First-principles data

Within r²SCAN+rVV10, AlNaGeSe4 (I222) is found to have a min. optical phonon freq. of 39 cm⁻¹, a highest zone-centre phonon wavenumber with the longitudinal-optical (LO) correction of 425 cm⁻¹ and a frequency of Na vibrating in phase with its periodic images of 98 cm⁻¹.